Q: What does HSE06 hybrid DFT give for tetragonal zircon BiVO4?
A: The calculated band gap E_g is 3.68 eV.

Task: estimate the HSE06 hybrid DFT result for PtF4 (Fdd2).
Answer: calculated band gap E_g 3.25 eV

When Ga0.75Al0.25As (alloy, F-43m) is measured, the band gap is 1.81 eV (film, 300 K, direct, reflectivity).
Task: estimate the HSE06@PBE result for a (11-20) slab of Ga3AlAs4 (P3m1) (t_film = 6.0 Å).
Answer: calculated band gap E_g 1.54 eV

Q: What does HSE06 hybrid DFT give for orthorhombic YNiO3?
A: The calculated band gap E_g is 0.00 eV.

Q: What does DFT-LDA give for the (100) surface of InGaTe5 (I-4) (4.0 Å film) (remark: doubtful: the gap is so narrow that the bands may be crossed or inverted)?
A: The calculated band gap E_g is 0.05 eV.

Q: What does r2SCAN+rVV10 give for a (11-20) slab of WMoN2 (P3m1) (t_film = 8.7 Å)?
A: The calculated band gap E_g is 0.00 eV.

Experiment gives bulk RbCl (NaCl structure, Fm-3m) a band gap of 8.35 eV.
Q: What does DFT (PBEsol) give for the (110) surface of RbCl (Pm-3m) (16.5 Å film)?
A: The calculated band gap E_g is 4.36 eV.

Q: What does HSE06 hybrid DFT give for Mg2CdZn3S3Se3 (P31m)?
A: The calculated band gap E_g is 2.39 eV.